First-principles data

Crystal; Symmetry; System; Method; Remark; Result
diamond cubic Si; #227; V_Si–Zn_Si complex, net spin 0 μB at charge 0 and 1 μB at charge -1; HSE06; "it has rearranged away from the named sites; such barriers missed their lab check, and real ones can be far lower"; Marcus electron-capture barrier, q = 0 0.97 eV
w-Al0.67Sc0.33N:La with La at 8.33% of cation sites; -; (0001) film at -3% biaxial strain, one quasi-random Al28Sc16La4N48 cell; r2SCAN; not checked against measurements; "static relative permittivity ε_r normal to c at constant strain 11.28; static dielectric constant along c at fixed strain 13.86"
wurtzite Al0.75Sc0.25N with Be on 12.5% of the cation sites and compensating vacancies on 4.17% of the N sites; -; stress-free, one quasi-random Al30Sc12Be6N46 cell, single domain; r²SCAN+rVV10; "this method missed its lab check; functionals disagree widely"; "piezoelectric strain constant d33 17.3 pm/V; effective d33,f of a film clamped by its substrate, along c 9.54 pm/V"
[Co(C6H5O7)(H2O)3]⁻ in aqueous solution; -; "octahedral, quartet, ligand bound by 1 alcohol OH and 2 carboxyl O, protonated at coordinated alcohol O; ligand, in any protonation state: citrate"; ωB97M-V/SMD//B3LYP-D4 with no outer waters; -; "IAO-derived charge on the cobalt atom 1.41 e; intrinsic atomic orbital charge on the citrate ligand -2.66 e; average net charge per water ligand from IAO population analysis 0.08 e; maximum hydrogen IAO charge 0.433 e; unpaired spin population on the Co atom 2.78"
substitutional Cl on the Ir site at the Σ3 (111)[1-10] symmetric tilt grain boundary of CsCl-type IrAl; -; replacing the least crowded iridium atom, one solute atom for every 0.62 nm²; r2SCAN; "not checked against measurements; the solute relaxes over 1 Å off that site"; E_seg relative to a substitutional site in bulk IrAl (negative if bound) -2.96 eV
bare α-Al2O3(0001); -; Al atom (bonded to 3 Cl, and to 3 O of the surface) of intact adsorbed AlCl3, coverage 0.73 per nm²; PBEsol ΔSCF on r²SCAN+rVV10 geometries; not checked against measurements; shift in Al 2p3/2 core ionisation energy relative to aluminum attached to 3 Cl in AlCl3 gas -2.03 eV
amorphous In-Ga-Zn-O (In:Ga:Zn = 1:1:2); -; Zn atom (bonded to 4 O at 1.93 to 2.01 Å), defect-free, quenched sample 6; r²SCAN with semicore states; "such values missed their lab check; a learned potential made the glass"; ⁶⁷Zn NMR quadrupolar coupling parameter C_Q 24.7 MHz
a-SiO2 functionalized with OH at 4.1 groups/nm²; -; "C atom (in C3H10N, which has no bond to the surface; bonded to 3 H and N) of reacted HNEtMe (turned into C3H10N (with H from the slab, with no bond to the surface)), coverage 0.69 per nm²"; PBEsol ΔSCF on r²SCAN+rVV10 geometries; "its lab check passed, but had no case like this; one small patch, and a learned potential made the glass; the surface is metastable, as it has a lower form; other products may be lower"; C 1s core-level binding energy (CLBE, from the surface's pre-adsorption vacuum level, aligned to one measured peak) 292.33 eV
pristine AlN(10-10); -; "C atom (bonded to 3 H and In, and to Al of the surface; one of 2 alike) of intact adsorbed InMe3, coverage 1.08 per nm²"; PBEsol ΔSCF on r²SCAN+rVV10 geometries; "its lab check passed, but had no case like this; partly dissociated, with a bond stretched by over 18%; at best metastable, as a reacted form is lower"; C 1s core-level binding energy (CLBE, from the surface's pre-adsorption vacuum level, aligned to one measured peak) 288.72 eV
freestanding HfO2 membrane with (111) faces and 8 cation layers, derived from the monoclinic P21/c polymorph; -; in-plane lattice relaxed, with areas as cut, bare; r²SCAN+rVV10; "the same calculation in HSE06 missed its lab check; the k-mesh can miss a band edge"; bulk-referenced ionization potential (average of the two surfaces) 7.38 eV
formation of CH3CH2O* and H* from CH3CH2OH* on the Ru(0001) slab with Cp preadsorbed at a surface density of 1.9 nm⁻²; -; 1.59 nm² cell; optB88-vdW//rev-vdW-DF2; "the same calculation in rev-vdW-DF2 missed its lab check on clean surfaces' barriers; any barrier to entering the layer is left out"; energy of the activated complex relative to the reactant in the gas phase -0.18 eV
amorphous InGaZnO4 of low density (4.75 g/cm³); -; "In atom (bonded to 5 O; 3.85 Å from the defect) at an O vacancy holding one H (charge +1; as H on metal; the missing O was bonded to 2 Ga and 1 Zn; nearest metals Zn at 2.0 Å, Ga at 2.5 Å, Ga at 3.3 Å, In at 3.6 Å and In at 3.7 Å)"; r2SCAN; "such values missed their lab check, which had only other elements; a learned potential made the glass; includes a lasting rearrangement of the glass"; "¹¹⁵In NQCC (C_Q) 209 MHz; quadrupole asymmetry parameter η 0.80"
in-plane diffusion of Cr in the Σ = 7 (321)[-111] symmetric tilt grain boundary of Au (fcc); -; -; RPBE; the same calculation in r2SCAN missed its lab check; diffusion activation energy along [-111], including any defect formation 0.72 eV
gas-phase DEA pathway of Ru(CO)3(OH2) with Ru(CO)2(OH2)⁻ as the ionic fragment and CO as the neutral fragment; -; -; r²SCAN-D4//ωB97X-D3(BJ); not checked against measurements; minimum energy thermochemically required for the reaction at 0 K 0.82 eV
hydroxylated bixbyite Y2O3(111) [3.1 bridging OH nm⁻², 3.1 OH nm⁻² → Cl]; -; 1.94 nm² cell; RPBE//r²SCAN+rVV10; -; E_vac(modified) − E_vac(unmodified), each relative to the potential deep in the slab 1.72 eV
gas-phase dissociation MoCl5(OMe2)⁺ → MoCl5 + Me2O⁺; -; -; ωB97M-V//ωB97X-D3(BJ); "not checked against measurements; far from the other functionals"; dissociation energy at 0 K 1.47 eV
gas-phase reaction CoCp(CO)2 + Si(CH3)(OSiH3)3 → Co(CH3)(CO)2 + Si(OSiH3)3(cyclo[CHCHCHCHCH]); -; "second reactant: a molecular model of a methyl; surface modeled: a low-k organosilicate"; PBE0-D3(BJ)//ωB97X-D3(BJ); not checked against measurements; molar reaction enthalpy Δ_rH at T = 298 K 209.2 kJ mol⁻¹
anion-substituted WZ Al0.67Sc0.33N ([P] = 8.33% of anions); -; stress-free, one quasi-random Al32Sc16P4N44 cell, uniform polarization reversal through the layered hexagonal structure; r2SCAN; "the same calculation in r2SCAN+rVV10 missed its lab check; real films switch at far lower fields"; "intrinsic E_c from the steepest slope of the path (forward) 23.7 MV/cm; intrinsic coercive field from the maximum slope of the switching path, backward 23.3 MV/cm"
gas-phase silylation reaction Ti(N(CH3)2)4 + Si2H6 → Ti(N(CH3)2)3(SiH3) + SiH3N(CH3)2; -; -; transition-state theory with Eckart tunneling on PBE0-D3(BJ)//ωB97X-D3(BJ); "not checked against measurements; part of the path wasn't followed, so the barrier may be higher"; "common logarithm of the high-pressure limiting rate coefficient in cm³ molecule⁻¹ s⁻¹ at 100 °C -28.5; common logarithm of the high-pressure limiting rate coefficient in cm³ molecule⁻¹ s⁻¹ at 200 °C -26.0; common logarithm of the high-pressure limiting rate coefficient in cm³ molecule⁻¹ s⁻¹ at 300 °C -24.3; common logarithm of the high-pressure limiting rate coefficient in cm³ molecule⁻¹ s⁻¹ at 400 °C -23.0"
seventh transition state in the aqueous cleavage of the Si-N bond of Si(NH2)2F-NHSiH3 (a cluster model of silicon nitride) by acetic acid; -; "3 further explicit waters, etchant at 1 mol/L, associative path; at this point: Si-N breaks"; ωB97M-V/SMD//B3LYP-D4; -; "Si(central)–N(leaving) Wiberg index 0.12; central Si atomic charge (IAO) 1.84 e; q_IAO(leaving N) -1.00 e"
gas-phase ion-pair formation e⁻ + GeF4(NMe3) → GeF4⁻ + NMe3⁺ + e⁻; -; -; PBE0-D3(BJ)//ωB97X-D3(BJ); not checked against measurements; minimum energy thermochemically required for the reaction at 0 K 6.99 eV
bulk InAs (F-43m) in which 1.56% of the arsenic sites are occupied by tellurium (impurity density 2.8×10²⁰ cm⁻³); -; periodic array of neutral dopants, at the undoped r2SCAN+rVV10 lattice, no spin-orbit coupling; TASK on r²SCAN geometries; the same calculation in HSE06 missed its lab check; "Burstein–Moss shift of the undoped host at the same electron concentration in the rigid-band approximation 1.230 eV; rigid-band conductivity effective mass of the pure host at the same free-electron density 0.255 m₀; bare plasma frequency ω_p of the pristine host under rigid-band n-type doping to the same carrier density 1.23 eV"
zinc-blende GaSb; #216; Ta_i, in the growth that favours it most, with chemical potentials relative to the elements of -0.41 eV for Ta; r²SCAN+rVV10 with HSE06 band edges; "an unsure finite-size correction; a lower state may be missing; not checked against measurements"; "formation energy (charge +2, Fermi level at VBM) 3.09 eV; formation energy (charge +1, Fermi level at VBM) 3.54 eV; formation energy (charge 0, Fermi level at VBM) 4.26 eV; formation energy (charge -1, Fermi level at VBM) 5.26 eV; defect formation energy E^f for a mid-gap Fermi level 3.97 eV"
B1 MgO; -; H_i–H_i complex, charge -1, spin 1/2, about D2h symmetry, nucleus: O with 6 Mg at 2.05 to 2.19 Å and 1 H at 2.21 Å, 2.21 Å from the atom with the most spin, mean of 4 alike; PBEsol on HSE06 geometries; this charge is never the stable one; "Fermi contact hyperfine coupling a_iso of ¹⁷O -53.8 MHz; A_dip(¹⁷O) (A∥ = A_iso + 2A_dip) -7.53 MHz; eQV_zz/h at the ¹⁷O nucleus 0.54 MHz; ∫(ρ↑ − ρ↓) dV over the atom's Voronoi cell 0.049 electrons"